lithium volume diffusion in crystalline fcc rhodium was studied in r2SCAN meta-GGA (remark: this method missed its lab check), where its energy of the substitutional Li above the most stable state of Li there equals 0.00 eV, its energy of the pair of substitutional Li and a vacancy on Rh sites above the most stable state of Li there equals 1.79 eV and its energy of the Li interstitial or interstitialcy above the most stable state of Li there equals 3.10 eV.